{"formula": "amorphous HfO₂ surface with an OH density of 6.7 nm⁻²", "case": "reaction O-H* + HfCp(NMe2)3 → O-Hf(C5H5)(NMe2)2* + HNMe2 (HfCp(NMe2)3 = (cyclopentadienyl)tris(dimethylamido)hafnium) at a full inhibitor layer of trichloro(propyl)silane (bound by Si(nPr)Cl3 + H* → SiC3H7Cl2* + HCl; 2.5 per nm²), less one molecule per cell,, 1.19 nm² cell, gas at 10 Pa", "xc": "transition-state theory on ωB97M-V//r2SCAN+rVV10", "remark": "not checked against measurements; a surface atom is drawn up, over an unknown barrier; from a constrained structure, not a true saddle; one patch of a glass that a learned potential made; the top may be a constrained point on the way into the layer; with estimated vibrations", "Arrhenius activation energy referenced to the adsorbed state at 250 °C [eV]": 1.52, "common logarithm of the forward reaction rate coefficient (per second, from the adsorbed state) at 250 °C": -6.6, "log10 of the back-reaction rate constant in s⁻¹ at 250 °C": 4.5, "lg of the reactive collision probability at the surface at 250 °C": -14.8}